Calculated properties

PET-OMat-S (machine-learned potential) predicts that InScMn2O6 in P-3m1, No. 164 ((0001) in-plane biaxial strain of -3.6%) has a strain energy per atom of 28.36 meV/atom and a mean in-plane stress σ∥ (positive = tensile) of -11.35 GPa. PET-OMat-S (machine-learned potential) gives RuCo4Si10 in I4/mmm, No. 139 ((001) in-plane biaxial strain of +1%) a volume of 13 Å³ per atom. r2SCAN predicts that Zr2SiGe in Pmn21 (-1% biaxial strain in the (001) plane) has a theoretical energy gap of 0.0 eV. MACE-MPA-0 (machine-learned potential) gives RhCo in P4/mmm a total-energy difference E − E(ordered R-3m) of -13.72 meV/atom. PBEsol predicts that cubic perovskite CaHfO3 in Pm-3m has a me* of 0.50 m_0. LDA gives GeS in F-43m, No. 216 an E_f of 0.0 eV per atom. Experimentally, GeS (Pnma) has a formation enthalpy of -69 kJ/mol (298 K). MACE-MPA-0 (machine-learned potential) gives CuPt-ordered InGaSb2 in R3m, No. 160 (pressure: 8 GPa) a volume of 29 Å³ per atom. HSE06@PBE gives Ga3PAs2 in Cm, No. 8 a theoretical energy gap of 1.7 eV. GW (G₀W₀@PBEsol) predicts that S in P3121, No. 152 ((0001) in-plane biaxial strain of +1.5%) has a theoretical energy gap of 3.2 eV. As measured, unstrained S (Fddd) has a band gap of 2.65 eV (298 K). SevenNet-0 (machine-learned potential) predicts that LiSnO3 in P4mm, No. 99 has a volume of 14 Å³ per atom. SevenNet-0+D3(BJ) (machine-learned potential) gives NaLi3H4 in Pmmm, No. 47 ((100) in-plane biaxial strain of +1.5%) a strain energy per atom of 1.399 meV/atom and a mean in-plane stress σ∥ (positive = tensile) of 1.683 GPa. HSEsol predicts that RbScOSe in Pmm2, No. 25 has a theoretical energy gap of 1.3 eV.